First-principles data

| Formula | Space group | measured | Functional | Formation energy per atom [eV atom⁻¹] |
|---|---|---|---|---|
| Li1 Nb2 Te4 | P3m1 | - | optB86b-vdW | -0.5 |
| Ca1 Ge4 Na1 Rh4 | P4/mmm | - | DFT (r2SCAN) | -0.7 |
| Li1 Ni4 Sb12 | Im3̄ | - | r2SCAN+rVV10 | -0.1 |
| Br5 Hg2 I4 Tl5 | I4/mcm | - | r2SCAN+rVV10 | -0.7 |
| Cu3 Se1 Te3 V1 | R3m | - | DFT (r2SCAN) | -0.4 |
| γ-orthorhombic B | - | B (amorphous): formation enthalpy 4 kJ/mol (298.15 K) | hybrid DFT (HSE06) | 0.0 |
| Ca23Ge4TeO32 | Amm2 | - | DFT (r2SCAN) | -2.8 |
| Ba1 Bi2 Mg2 | P3̄m1 | - | r2SCAN+rVV10 | -0.8 |
| C2 Nb1 Ti1 | R3̄m | - | DFT (PBEsol) | -0.8 |
| Sc2AsSe | P63/mmc | - | DFT (PBEsol) | -1.6 |
| Bi1 S2 Tl1 | R3̄m | - | DFT (r2SCAN) | -0.5 |
| C3 Sn2 Ti5 | R3̄m | - | r2SCAN+rVV10 | -0.9 |
| NiTi8Sn7F48 | Fm-3m | - | PBE0 | -3.1 |
| S5 Sc6 Se1 | C2/m | - | DFT (r2SCAN) | -2.1 |
| Ag2ZnSiS4 | Pc | - | r2SCAN+rVV10 | -0.6 |
| AlB2-type ZrB₂ | - | formation enthalpy -78 kcal/mol, or -1.13 eV/atom (single crystal, 298.15 K) | DFT (LDA) | -1.1 |